Calculated properties

the aqueous acid–base equilibrium [SbF₂(OH)(H₂O)₂] ⇌ [SbF₂(OH)₂]⁻ + H⁺ + H₂O was studied in r2SCAN-D4/SMD//B3LYP-D4 with 12 explicit outer waters (remark: the same calculation in ωB97M-V/SMD missed its lab check; the method's mean absolute error on like measurements is 2.6 log units; a structure keeps a stray imaginary mode), where its negative base-10 logarithm of the acid dissociation constant at 25 °C equals 2.6.
[Ru(C₃H₄N₂)(H₂O)₅]2+ = [Ru(C₃H₄N₂)(OH)(H₂O)₄]+ + H+ (aqueous) (ligand, in any protonation state: pyrazole) was studied in ωB97M-V/SMD//B3LYP-D4 with 12 explicit outer waters (remark: this method missed its lab check; the method's mean absolute error on like measurements is 1.6 log units), where its negative base-10 logarithm of the acid dissociation constant at 25 °C equals 8.5 and its ΔG°_rxn(25 °C) equals 48.3 kJ/mol.
the reaction [Ni(SO₄)(H₂O)₅](aq) ⇌ [Ni(SO₄)(OH)(H₂O)₄]⁻(aq) + H⁺(aq) (ligand, in any protonation state: sulfate) was studied in r2SCAN-D4/SMD//B3LYP-D4 with 12 explicit outer waters (remark: the same calculation in ωB97M-V/SMD missed its lab check; the method's mean absolute error on like measurements is 2.6 log units), where its negative base-10 logarithm of the acid dissociation constant at 25 °C equals 7.9.
Within PBE0-D3(BJ)/SMD//B3LYP-D4 with no outer waters and a literature proton hydration energy, the aqueous equilibrium [Si(C3H2O4)(OH)3]⁻ + H2O ⇌ [Si(C3H2O4)(OH)4]²⁻ + H⁺ (ligand, in any protonation state: malonate) (remark: the same calculation in ωB97M-V/SMD missed its lab check; the method's mean absolute error on like measurements is 4.1 log units) is found to have a negative base-10 logarithm of the acid dissociation constant at 25 °C of 10.4.
Within PBE0-D3(BJ)/SMD//B3LYP-D4 with 12 explicit outer waters, the acid ionization of [Fe(NH₃)₂(H₂O)₄]³⁺ in water to H⁺ and the conjugate base [Fe(NH₃)₂(OH)(H₂O)₃]²⁺ (remark: the same calculation in ωB97M-V/SMD missed its lab check; the method's mean absolute error on like measurements is 2.2 log units) is found to have a negative base-10 logarithm of the acid dissociation constant at 25 °C of 3.3.
Within r2SCAN-D4/SMD//B3LYP-D4 with 12 explicit outer waters, the aqueous acid–base equilibrium C₂H₈NO⁺ ⇌ H⁺ + C₂H₇NO (ligand, in any protonation state: ethanolamine) (remark: the method's mean absolute error on like measurements is 2.0 log units) is found to have a negative base-10 logarithm of the acid dissociation constant at 25 °C of 7.5.
Within DLPNO-CCSD(T)/CBS//B3LYP-D4 plus ωB97M-V/SMD solvation with no outer waters and a literature proton hydration energy, H⁺ dissociation from aqueous [VO₂(OH)₂]⁻ to form [VO₃(OH)]²⁻ (remark: the same calculation in ωB97M-V/SMD missed its lab check; the method's mean absolute error on like measurements is 4.4 log units; a large T1 diagnostic) is found to have a negative base-10 logarithm of the acid dissociation constant at 25 °C of 16.7.
the aqueous equilibrium [Cu(H2PO4)(H2O)5]⁺ ⇌ [Cu(HPO4)(H2O)4] + H2O + H⁺ (ligand, in any protonation state: phosphate) was studied in PBE0-D3(BJ)/SMD//B3LYP-D4 with no outer waters and a literature proton hydration energy (remark: the same calculation in ωB97M-V/SMD missed its lab check; the method's mean absolute error on like measurements is 4.1 log units), where its negative base-10 logarithm of the acid dissociation constant at 25 °C equals 3.0.
the loss of H⁺ from [Mn(OH)₂(H₂O)₄]⁺ to give [Mn(OH)₃(H₂O)₃] in water was studied in ωB97M-V/SMD//B3LYP-D4 with no outer waters and a literature proton hydration energy (remark: this method missed its lab check; the method's mean absolute error on like measurements is 4.1 log units), where its negative base-10 logarithm of the acid dissociation constant at 25 °C equals 2.8 and its ΔG°_rxn(25 °C) equals 16.1 kJ/mol.
the aqueous equilibrium [La(NH3)(H2O)7]³⁺ + H2O ⇌ [La(NH3)(OH)(H2O)7]²⁺ + H⁺ was studied in ωB97M-V/SMD//B3LYP-D4 with 12 explicit outer waters (remark: this method missed its lab check; the method's mean absolute error on like measurements is 1.6 log units), where its negative base-10 logarithm of the acid dissociation constant at 25 °C equals 8.0 and its ΔG°_rxn(25 °C) equals 45.5 kJ/mol.
Within ωB97M-V/C-PCM//B3LYP-D4 with no outer waters and a literature proton hydration energy, the loss of H⁺ from [PbCl(H₂O)₃]⁺ to give [PbCl(OH)(H₂O)₂] in water (remark: the same calculation in ωB97M-V/SMD missed its lab check) is found to have a negative base-10 logarithm of the acid dissociation constant at 25 °C of 3.1.
H⁺ dissociation from aqueous [AsO(OH)₂]⁻ to form [AsO₂(OH)]²⁻ was studied in DLPNO-CCSD(T)/CBS//B3LYP-D4 plus ωB97M-V/SMD solvation with no outer waters and a literature proton hydration energy (remark: the same calculation in ωB97M-V/SMD missed its lab check; the method's mean absolute error on like measurements is 4.4 log units), where its negative base-10 logarithm of the acid dissociation constant at 25 °C equals 23.1.
the reaction [Co(OH)₃(H₂O)₃](aq) ⇌ [Co(OH)₄(H₂O)₂]⁻(aq) + H⁺(aq) was studied in ωB97M-V/C-PCM//B3LYP-D4 with no outer waters and a literature proton hydration energy (remark: the same calculation in ωB97M-V/SMD missed its lab check), where its negative base-10 logarithm of the acid dissociation constant at 25 °C equals 13.0.
Within ωB97M-V/SMD//B3LYP-D4 with no outer waters and a literature proton hydration energy, [Cd(C₃H₄N₂)(H₂O)₅]2+ = [Cd(C₃H₃N₂)(H₂O)₅]+ + H+ (aqueous) (ligand, in any protonation state: pyrazole) (remark: this method missed its lab check; the method's mean absolute error on like measurements is 4.1 log units) is found to have a negative base-10 logarithm of the acid dissociation constant at 25 °C of 8.1 and a ΔG°_rxn(25 °C) of 46.4 kJ/mol.
the acid ionization of [Co(NH₃)(H₂O)₅]³⁺ in water to H⁺ and the conjugate base [Co(NH₃)(OH)(H₂O)₄]²⁺ was studied in DLPNO-CCSD(T)/CBS//B3LYP-D4 plus ωB97M-V/SMD solvation with no outer waters and a literature proton hydration energy (remark: the same calculation in ωB97M-V/SMD missed its lab check; the method's mean absolute error on like measurements is 4.4 log units; a large T1 diagnostic), where its negative base-10 logarithm of the acid dissociation constant at 25 °C equals -6.5.
the aqueous equilibrium [Co(OH)(H2O)5]²⁺ ⇌ [Co(OH)2(H2O)4]⁺ + H⁺ was studied in ωB97M-V/SMD//B3LYP-D4 with no outer waters and a literature proton hydration energy (remark: this method missed its lab check; the method's mean absolute error on like measurements is 4.1 log units), where its negative base-10 logarithm of the acid dissociation constant at 25 °C equals -0.9 and its ΔG°_rxn(25 °C) equals -5.3 kJ/mol.
Within ωB97M-V/SMD//B3LYP-D4 with no outer waters and a literature proton hydration energy, H⁺ release on reaction of aqueous [Ge(OH)₅]⁻ with H₂O to form [Ge(OH)₆]²⁻ (remark: this method missed its lab check; the method's mean absolute error on like measurements is 4.1 log units) is found to have a negative base-10 logarithm of the acid dissociation constant at 25 °C of 19.0 and a ΔG°_rxn(25 °C) of 108.3 kJ/mol.
Within ωB97M-V/SMD//B3LYP-D4 with no outer waters and a literature proton hydration energy, [Ce(C₆H₅O₂)(H₂O)₇]2+ = [Ce(C₆H₄O₂)(H₂O)₇]+ + H+ (aqueous) (ligand, in any protonation state: catecholate) (remark: this method missed its lab check; the method's mean absolute error on like measurements is 4.1 log units) is found to have a negative base-10 logarithm of the acid dissociation constant at 25 °C of 6.3 and a ΔG°_rxn(25 °C) of 35.8 kJ/mol.
Within PBE0-D3(BJ)/SMD//B3LYP-D4 with 12 explicit outer waters, [Al(C₃H₃O₄)(H₂O)₄]2+ = [Al(C₃H₂O₄)(H₂O)₄]+ + H+ (aqueous) (ligand, in any protonation state: malonate) (remark: the same calculation in ωB97M-V/SMD missed its lab check; the method's mean absolute error on like measurements is 2.2 log units) is found to have a negative base-10 logarithm of the acid dissociation constant at 25 °C of -3.3.
the aqueous equilibrium [Zr(H2O)8]⁴⁺ ⇌ [Zr(OH)(H2O)6]³⁺ + H2O + H⁺ was studied in ωB97M-V/C-PCM//B3LYP-D4 with no outer waters and a literature proton hydration energy (remark: the same calculation in ωB97M-V/SMD missed its lab check), where its negative base-10 logarithm of the acid dissociation constant at 25 °C equals -14.7.
the acid ionization of [Ga(C₂H₇NO)(H₂O)₄]³⁺ in water to H⁺ and the conjugate base [Ga(C₂H₇NO)(OH)(H₂O)₃]²⁺ (ligand, in any protonation state: ethanolamine) was studied in ωB97M-V/SMD//B3LYP-D4 with no outer waters and a literature proton hydration energy (remark: this method missed its lab check; the method's mean absolute error on like measurements is 4.1 log units), where its negative base-10 logarithm of the acid dissociation constant at 25 °C equals -4.2 and its ΔG°_rxn(25 °C) equals -24.0 kJ/mol.
the acid ionization reaction C₆H₈NO₆⁻(aq) ⇌ H⁺(aq) + C₆H₇NO₆²⁻(aq) (ligand, in any protonation state: nitrilotriacetate) was studied in r2SCAN-D4/SMD//B3LYP-D4 with no outer waters and a literature proton hydration energy (remark: the same calculation in ωB97M-V/SMD missed its lab check; the method's mean absolute error on like measurements is 3.4 log units), where its negative base-10 logarithm of the acid dissociation constant at 25 °C equals 4.0.
Within ωB97M-V/SMD//B3LYP-D4 with no outer waters and a literature proton hydration energy, the aqueous equilibrium [MoO2(H2PO4)(OH)(H2O)2] ⇌ [MoO2(HPO4)(OH)(H2O)2]⁻ + H⁺ (ligand, in any protonation state: phosphate) (remark: this method missed its lab check; the method's mean absolute error on like measurements is 4.1 log units) is found to have a negative base-10 logarithm of the acid dissociation constant at 25 °C of -1.8 and a ΔG°_rxn(25 °C) of -10.5 kJ/mol.
Within PBE0-D3(BJ)/SMD//B3LYP-D4 with no outer waters and a literature proton hydration energy, the reaction [MoO₂(C₂H₄NO₂)(C₂H₅NO₂)(OH)](aq) ⇌ [MoO₃(C₂H₄NO₂)(C₂H₅NO₂)]⁻(aq) + H⁺(aq) (ligand, in any protonation state: glycinate) (remark: the same calculation in ωB97M-V/SMD missed its lab check; the method's mean absolute error on like measurements is 4.1 log units) is found to have a negative base-10 logarithm of the acid dissociation constant at 25 °C of 7.1.
the aqueous acid–base equilibrium [Zn(C₂O₄)(H₂O)₄] ⇌ [Zn(C₂O₄)(OH)(H₂O)₂]⁻ + H⁺ + H₂O (ligand, in any protonation state: oxalate) was studied in ωB97M-V/SMD//B3LYP-D4 with no outer waters and a literature proton hydration energy (remark: this method missed its lab check; the method's mean absolute error on like measurements is 4.1 log units), where its negative base-10 logarithm of the acid dissociation constant at 25 °C equals 7.9 and its ΔG°_rxn(25 °C) equals 44.8 kJ/mol.
Within ωB97M-V/SMD//B3LYP-D4 with 12 explicit outer waters, the aqueous acid–base equilibrium [MoO₂(OH)₂(H₂O)] ⇌ [MoO₃(OH)]⁻ + H⁺ + H₂O (remark: this method missed its lab check; the method's mean absolute error on like measurements is 1.6 log units) is found to have a negative base-10 logarithm of the acid dissociation constant at 25 °C of -0.8 and a ΔG°_rxn(25 °C) of -4.6 kJ/mol.
the aqueous equilibrium [CeF5(H2O)]²⁻ ⇌ [CeF5(OH)]³⁻ + H⁺ was studied in PBE0-D3(BJ)/SMD//B3LYP-D4 with 12 explicit outer waters (remark: the same calculation in ωB97M-V/SMD missed its lab check; the method's mean absolute error on like measurements is 2.2 log units), where its negative base-10 logarithm of the acid dissociation constant at 25 °C equals 9.8.
the aqueous equilibrium [NbO(C6H5O2)(OH)2(H2O)] ⇌ [NbO(C6H4O2)(OH)2(H2O)]⁻ + H⁺ (ligand, in any protonation state: catecholate) was studied in r2SCAN-D4/SMD//B3LYP-D4 with 12 explicit outer waters (remark: the same calculation in ωB97M-V/SMD missed its lab check; the method's mean absolute error on like measurements is 2.6 log units), where its negative base-10 logarithm of the acid dissociation constant at 25 °C equals 1.3.
H⁺ dissociation from aqueous [WO₂(C₂O₄)(OH)(H₂O)]⁻ to form [WO₂(C₂O₄)(OH)₂]²⁻ (ligand, in any protonation state: oxalate) was studied in ωB97M-V/C-PCM//B3LYP-D4 with no outer waters and a literature proton hydration energy (remark: the same calculation in ωB97M-V/SMD missed its lab check), where its negative base-10 logarithm of the acid dissociation constant at 25 °C equals 4.5.
the loss of H⁺ from [VO(C₂HO₄)(OH)(H₂O)₂]⁺ to give [VO(C₂O₄)(OH)(H₂O)₂] in water (ligand, in any protonation state: oxalate) was studied in ωB97M-V/SMD//B3LYP-D4 with 12 explicit outer waters (remark: this method missed its lab check; the method's mean absolute error on like measurements is 1.6 log units; a species often fell apart among outer waters), where its negative base-10 logarithm of the acid dissociation constant at 25 °C equals -5.1 and its ΔG°_rxn(25 °C) equals -29.3 kJ/mol.
the aqueous equilibrium [In(H2O)6]³⁺ ⇌ [In(OH)(H2O)5]²⁺ + H⁺ was studied in r2SCAN-D4/SMD//B3LYP-D4 with 12 explicit outer waters (remark: the same calculation in ωB97M-V/SMD missed its lab check; the method's mean absolute error on like measurements is 2.6 log units), where its negative base-10 logarithm of the acid dissociation constant at 25 °C equals 1.2.
the aqueous equilibrium [RuO3(OH)(H2O)] ⇌ [RuO4]⁻ + H2O + H⁺ was studied in PBE0-D3(BJ)/SMD//B3LYP-D4 with 12 explicit outer waters (remark: the same calculation in ωB97M-V/SMD missed its lab check; the method's mean absolute error on like measurements is 2.2 log units; spin-contaminated), where its negative base-10 logarithm of the acid dissociation constant at 25 °C equals -2.4.